DFT results

When MnSb4O6Cl2 (P212121) is calculated with r²SCAN+U, the mean spins with what they induce (Mn) is 5 μB.
We ran r²SCAN+U+rVV10 on MnZrCl6 (R-3) and found that its mean spins with what they induce (Mn) is 5 μB.
When Ac2CoMnO6 (Fm-3m) is calculated with r²SCAN+U, the mean spins with what they induce (Co) is 3 μB and the mean spins with what they induce (Mn) is 3 μB.
When CaIn(BO3)2 (R-3) is calculated with r²SCAN, the mean spins with what they induce (O) is 0.17 μB.
We ran r²SCAN+U on Ca2CrHfO6 (P2_1/c) and found that its mean spins with what they induce (Cr) is 2 μB.
We ran r²SCAN on SrMnSn (P4/nmm) and found that its mean spins with what they induce (Mn) is 4.65 μB.
We ran r²SCAN on Ba2Cu2FeO6 (C2/m) and found that its mean spins with what they induce (Fe) is 1.99 μB.
We ran r²SCAN on VFeZn2 (I4/mmm) and found that its mean spins with what they induce (V) is 1.48 μB and its mean spins with what they induce (Fe) is 2.42 μB.
We ran r²SCAN on AgCrO4 (P2_1/c) and found that its mean spins with what they induce (Ag) is 0.63 μB.
We ran r²SCAN on BaV2P2 (I4/mmm) and found that its mean spins with what they induce (V) is 1.1 μB.
We ran r²SCAN+U on LaCrSnO6 (P-31c) and found that its mean spins with what they induce (Cr) is 1 μB.
We ran r²SCAN+U on CsGdNiO3 (Cmcm) and found that its mean spins with what they induce (Gd) is 7 μB and its mean spins with what they induce (Ni) is 2 μB.
We ran r²SCAN on KGdMnSe3 (Cmcm) and found that its mean spins with what they induce (Gd) is 6.99 μB and its mean spins with what they induce (Mn) is 4.85 μB.
When Rh2VAl (I4/mmm) is calculated with r²SCAN, the mean spins with what they induce (V) is 1.06 μB.
When K2AgMnCl5 (Cmc21) is calculated with r²SCAN+U+rVV10, the mean spins with what they induce (Mn) is 5 μB.
We ran r²SCAN on PdAlF6 (P-1) and found that its mean spins with what they induce (Pd) is 1 μB.
We ran r²SCAN+rVV10 on Rb2RuCl5F (I4mm) and found that its mean spins with what they induce (Ru) is 2 μB.
We ran r²SCAN on La4CuO7 (C2/m) and found that its mean spins with what they induce (Cu) is 0.54 μB.
We ran r²SCAN on K3Cu2Cl6 (Immm) and found that its mean spins with what they induce (Cu) is 0.29 μB.
We ran r²SCAN+U on KBaMnO4 (Pnma) and found that its mean spins with what they induce (Mn) is 2 μB.
We ran r²SCAN on dibarium ferrite (P4/mmm) and found that its mean spins with what they induce (Fe) is 4.58 μB.
When Ba3IrO6 (C2/m) is calculated with r²SCAN, the mean spins with what they induce (Ir) is 2.89 μB.
When PdCrTiO6 (P4_2nm) is calculated with r²SCAN, the mean spins with what they induce (Cr) is 2 μB.
When ZrVO4 (Cmmm) is calculated with r²SCAN+U, the mean spins with what they induce (V) is 1 μB.